* Al5Ni3Ru2 in Cmmm: PBEsol+DMFT calculated band-gap energy 0.00 eV
* Al4InP3Sb2 in Imm2: GW (G₀W₀@r2SCAN) calculated band-gap energy 1.54 eV
* SnFe2SrBa2O9 in P-3m1: HSE06 hybrid DFT calculated band-gap energy 0.00 eV
* (001)-oriented pyrite-type SiN2 surface, 4.4 Å thick film: HSE06 hybrid DFT calculated band-gap energy 4.46 eV
* Ag5Pt in C2/m: r2SCAN meta-GGA calculated band-gap energy 0.00 eV
* (010)-oriented HgCdMg2Se4 surface in Cm, 10.7 Å thick film: HSE06 hybrid DFT calculated band-gap energy 2.45 eV
* V2Ta3C5 in C2/m: HSE06 hybrid DFT calculated band-gap energy 0.00 eV
* Hg2AgCu3Si2S8 in P1: r2SCANh calculated band-gap energy 1.46 eV
* GaNiSc2, thin film exposing the (110) face, thickness ≈ 9 Å, indices referred to the ordered cell, Co substituted for the outermost Ni: HSE06 hybrid DFT calculated band-gap energy 0.00 eV
* Ni2MnSr3O9 in P-3m1: r2SCAN meta-GGA calculated band-gap energy 0.00 eV
* Bi2PbPo4 in R-3m, nanosheet, number of layers: 2: rVV10 calculated band-gap energy 0.24 eV
* PtCo4Fe, thin film exposing the (10-10) face, approximately 10 Å thick: DFT (PBEsol) calculated band-gap energy 0.00 eV
* Ga3InLa4O12 in P-1: HSE06 hybrid DFT calculated band-gap energy 5.12 eV
* Mg2Ge2PSb3 in C2: PBEsol+SOC calculated band-gap energy 0.40 eV
* Ti2Zr3Mg in P4/mmm: r2SCAN+SOC calculated band-gap energy 0.00 eV
* BiGaIr2Nb2 in I-42d: HSE06 hybrid DFT calculated band-gap energy 1.10 eV